Compound & Symmetry & Functional & Net magnetic moment [μB per atom] \\
\hline
Cs$_2$Hg & P-3m1, trigonal & DFT-r2SCAN & 0.00 \\